## GeSb₂S₄, 2D sheet, using the GeSb₂Se₄ cell parameters
r2SCAN results
remark: doubtful
density of electronic states g(E) within roughly 0.2 eV on either side of the Fermi level: 0.099 states/eV per atom

## Ni₆BSi₂ [#189], biaxial ε_∥ = +1%, (0001) plane
PBE results
density of electronic states g(E) within roughly 0.2 eV on either side of the Fermi level: 0.468 states/eV per atom
E_strained − E_unstrained: 1.081 meV per atom
average in-plane stress (σ_xx + σ_yy)/2 (tensile > 0): 1.647 GPa

## Fe-Pt-Ni compound Fe₂Pt₃Ni₃ [#47]
r2SCAN results
density of electronic states g(E) within roughly 0.2 eV on either side of the Fermi level: 0.581 states/eV per atom
spin polarisation near the Fermi level: -55.72 %
maximum local spin moment: 3.352 μB

## HfTiC [R3m]
PBE results
density of electronic states g(E) within roughly 0.2 eV on either side of the Fermi level: 0.619 states/eV per atom
average Fermi velocity: 3.137 10⁵ m/s

## AlGaNAs [#156], using the GaAlNP cell parameters
LDA results
density of electronic states g(E) within roughly 0.2 eV on either side of the Fermi level: 0.100 states/eV per atom

## HfTiGe₂ (hafnium titanium germanide) [#38], strained +1.5% in shear between [001] and [100]
PBEsol results
density of electronic states g(E) within roughly 0.2 eV on either side of the Fermi level: 0.455 states/eV per atom
average Fermi velocity: 3.996 10⁵ m/s
E_strained − E_unstrained: 0.164 meV per atom
σ_shear: 0.216 GPa

## Ba₂FeTaO₆ (barium iron tantalum oxide) [#123]
r2SCAN results
density of electronic states g(E) within roughly 0.2 eV on either side of the Fermi level: 0.139 states/eV per atom
spin polarisation near the Fermi level: -66.27 %
maximum local spin moment: 3.982 μB

## NaBiRu₂O₆ (sodium bismuth ruthenium oxide) [#123]
r2SCAN results
density of electronic states g(E) within roughly 0.2 eV on either side of the Fermi level: 0.469 states/eV per atom